Computed values

1. NiAl2 in Immm: DFT (PBEsol) computed electronic band gap 0.0 eV
2. Ga5AlP4Sb2 in Pmm2: DFT (PBEsol) directionally averaged hole effective mass (harmonic mean) 0.238 m_0, Voigt–Reuss–Hill shear modulus 42.67 GPa, modulus of elasticity (Hill average) 106.8 GPa, ν_H 0.252, estimated Vickers hardness (empirical correlation) 6.443 GPa
3. VPd3Se4 in P-43m, on the lattice of VNi3Se4: PBEsol+DMFT computed electronic band gap 0.0 eV
4. NaB2NbO6 in R-3: MACE-MPA-0 (machine-learned potential) average volume per atom 12 Å3/atom
5. AgCuPS4 in I-4: DFT (r2SCAN) formation energy from the elements -0.3 eV per atom
6. Rb2NaIrO6 in Fm-3m: mBJ median ħω of optical transitions 2.256 eV
7. cristobalite-type boron arsenate, +2.4% biaxial strain in the (110) plane, other dimensions held: RS-DDH computed direct gap E_g,dir 8.597 eV
8. lead sesquioxide in P21/c, +3% uniaxial strain along [100], other dimensions held: DFT (r2SCAN) E(ε) − E(0) 5.897 meV atom⁻¹, uniaxial stress σ (positive in tension) 3.892 GPa